orthorhombic GaB2Sb3 (Imm2) was studied in DFT-PBEsol, where its mean atomic volume equals 21.0 Å3/atom.
Within DFT (LDA), Sn7Si2C (R3m) (remark: doubtful: it includes the strain energy of another functional's geometry) is found to have a ΔHf of 0.56 eV/atom.
Within hybrid DFT (HSE06), tetragonal In4Al2Sb3As3 (P-4m2) (remark: doubtful) is found to have an imaginary part of the refractive index at 589 nm of 0.644.
Within DFT-PBEsol, tetragonal CuAl3In2Se8 (P-4) (remark: without LO-TO splitting) is found to have a highest-frequency Γ mode without LO–TO splitting of 387 1/cm.
Measurements on unstrained Zr5Al3 (W5Si3 type, I4/mcm) find a = 11.049, c = 5.396 Å. Measurements on unstrained Zr5Al3 (phase not stated) find a density of 5.392 g/cm³ (X-ray density). Within DFT (r2SCAN), Zr5Al3 (I4/mcm) (-0.75% uniaxial strain along [001]) is found to have a lattice parameter a of 11.08 Å, a unit-cell parameter c of 5.349 Å, a crystal density of 5.432 g/cm^3, a mean nearest-neighbour distance of 2.839 Å, a d_min(Al–first shell) of 2.675 Å and a maximum first-shell Al–neighbour separation r_max of 3.122 Å.
Within DFT-PBEsol, rhombohedral GaAl2B2As5 (R3m) is found to have a mean atomic volume of 19.1 Å3/atom.
monoclinic MgAg2MnO4 (P2/m) ((001)-plane biaxial strain: -0.75%) was studied in hybrid DFT (HSE06), where its maximum local spin moment equals 2.795 μB, its elastic strain energy equals 1.119 meV atom⁻¹ and its avg. in-plane stress (+ = tension) equals -2.055 GPa.
Within DFT (LDA), monoclinic LaBiO3 (C2/m) is found to have a calculated Eg^dir of 2.696 eV.
Within DFT-PBEsol, rhombohedral GeSi4C2 (R3m) is found to have a density of states within about 0.4 eV of the Fermi energy of 0.211 states/eV per atom.
Within RPA@r2SCAN, rhombohedral SrCaSSe (R3m) (remark: doubtful: it includes the strain energy of another functional's geometry) is found to have a ΔHf of -2.42 eV/atom.
trigonal Cr2AsTe6 (P-31m) was studied in DFT (LDA), where its net spin moment equals 0.47 μB per atom.
Within DFT (r2SCAN), tetragonal Cs2RuCl5Br (I4mm) (uniaxial [100] strain of +1.5%, laterally clamped) is found to have a net spin moment of 0.22 μB per atom.